When an In atom (bonded to 5 O; 2.61 Å from the defect) at an O vacancy holding two H (charge +2; as one H on metal and a hydroxyl; the missing O was bonded to 3 In and 1 Zn; nearest metals In at 2.1 Å, In at 2.2 Å, Zn at 2.7 Å, In at 2.7 Å and Zn at 2.9 Å) in amorphous phase of In-Ga-Zn-O with 3:1:1 cation stoichiometry is calculated with HSE06 on r²SCAN geometries (remark: such values missed their lab check, which had only other elements; a learned potential made the glass), the ¹¹⁵In C_Q is -272 MHz.
We ran LAK on r²SCAN geometries on an In atom (bonded to 6 O; 2.80 Å from the defect) at interstitial H (charge +1; as a hydroxyl; nearest metals Ga at 2.4 Å, Ga at 2.5 Å, In at 2.5 Å, Ga at 2.6 Å and In at 2.8 Å) in amorphous In-Ga mixed oxide with a molar In-to-Ga ratio of 1:2 (remark: such values missed their lab check, which had only other elements; a learned potential made the glass) and found that its ¹¹⁵In C_Q is 235 MHz.